| compound | symmetry | system | theory | remark | result | observed |
|---|---|---|---|---|---|---|
| Ti4O5 | I4/m | Cd substituting for Ti, 25% Cd | OFR2 | - | D(E) averaged from about 0.4 eV below to about 0.4 eV above E_F 0.376 states/eV per atom | - |
| TiVGe (001) surface | #129 | 14.0 Å thick | r2SCAN+rVV10 | - | net magnetization 0.24 Bohr magnetons per atom | - |
| Ru4Co5Ir3 | C2 | - | HSE06 | doubtful: it includes the strain energy of another functional's geometry | mixing energy relative to RuCo2 and RuIr2 in the Immm structure -20.32 meV per atom | - |
| Mn6Co5Ga (010) surface | #65 | 12.0 Å thick | GGA-PBEsol | - | net magnetization 1.95 Bohr magnetons per atom | - |
| BaAl2Si2 (101) surface | #139 | 8.0 Å thick | HSE06 | - | work function Φ 4.10 eV | - |
| ordered Cs0.2Rb0.8Br (110) surface | #139 | 3.5 Å thick | HSE06 | - | average nearest-neighbour interatomic distance 3.477 Å; slab thickness between the outermost nuclei 0.000 Å; shortest interatomic distance d_min 3.447 Å | - |
| YCuS2 | Pnma | (100) surface, 19.9 Å film | HSE06 | - | conduction band minimum below the vacuum level 3.44 eV | - |
| HfTi5AlC3 | #160 | neutral Al-on-C antisite (Al_C) (site 1 of 3), relative to the pure elements, supercell of 40 atoms | r²SCAN | - | energy of formation 5.93 eV | - |
| BeZnGe2As4 | I-4 | (100) surface, 11.0 Å film | GGA-PBEsol | - | conduction band minimum below the vacuum level 4.38 eV | - |
| hexagonal ZrP | #194 | substitutional Hf on the Zr site (Hf_Zr), substitution level 1/16 | v2-sregTM | - | D(E) averaged from about 0.4 eV below to about 0.4 eV above E_F 0.307 states/eV per atom | - |
| Ti3Nb2C4 (001) surface | #12 | 6.5 Å thick | GGA-PBEsol | - | D(E) averaged from about 0.2 eV below to about 0.2 eV above E_F 0.772 states/eV per atom | - |
| W3VSe5Te3 | #6 | - | LDA | - | calculated band-gap energy 0.00 eV | - |
| Fe2TiO5 | C2/c | Zr substituting for Ti, 1 in 4 | GGA-PBEsol | - | energy of substitution -0.60 eV | - |
| ScPt5Si | P4/mmm | - | PET-OMat-S (machine-learned potential) | - | average volume per atom 16.0 Å³/atom | - |
| Y2Ir2O7 | #227 | substitutional S on the O site (S_O) (next to 2 Ir), substitution level 1/28 | SevenNet-0 (machine-learned potential) | - | energy of substitution 2.75 eV | - |
| GaTaO4 (010) surface | #33 | 13.9 Å thick | r²SCAN | - | ionization energy 8.30 eV | - |
| Sr5Ga2 (001) surface | #15 | 8.1 Å thick | r²SCAN | - | average nearest-neighbour interatomic distance 3.200 Å; slab thickness between the outermost nuclei 6.773 Å; shortest interatomic distance d_min 3.048 Å | - |
| BaLa2S4 | #63 | - | r²SCAN | - | a-axis lattice constant 4.230 Å; lattice parameter b 13.96 Å; lattice constant c 13.99 Å | - |
| HfGeSi2O8 | #35 | - | GGA-PBEsol | - | formation enthalpy -2.58 eV per atom | - |
| Ge5Si2C | #8 | neutral Si-on-C antisite (Si_C), 32 atoms per supercell | r²SCAN | - | D(E) averaged from about 0.4 eV below to about 0.4 eV above E_F 0.033 states/eV per atom | - |
| Mg2Rh2Si | #127 | - | r²SCAN | - | D(E) averaged from about 0.4 eV below to about 0.4 eV above E_F 0.383 states/eV per atom | - |
| tetragonal Cu2CdGeSe4 | - | substitutional Ag on the Cd site (Ag_Cd), substitution level 1/5 | vdW-DF2 | doubtful: it includes the strain energy of another functional's geometry | energy of substitution 0.82 eV | - |
| chalcopyrite AgInTe2 | - | - | HSE06 | - | calculated widest band gap in the vicinity of the Fermi level 0.985 eV; calculated energy gap between occupied and unoccupied states 0.985 eV | band gap = 0.97 eV (chalcopyrite, 300 K) |
| Ta8Ir | I4/mmm | (110) surface, 20.5 Å film | GGA-PBEsol | - | E_surf 2.92 J m-2 | - |